Simulation summary

Within HSE, a C dangling bond (backed by three Si) near the interface of SiO2 on the polar faces of 4H-SiC (model 2) (0.9 Å into the 4H-SiC from interface 2, the C face, (000-1), of 4H-SiC against SiO2) (remark: one site in one model; this method failed its lab check) is found to have a fixed-geometry 0 → -1 level above the valence-band edge of 4H-SiC of 2.33 eV, a relaxation energy after the vertical transition from charge 0 to -1 of 0.56 eV, a fixed-geometry -1 → 0 level above the valence-band edge of 4H-SiC of 1.21 eV, a relaxation energy after the vertical transition from charge -1 to 0 of 0.56 eV and a configuration-coordinate difference ΔQ between the 0 and -1 charge states of 1.2 amu^½ Å.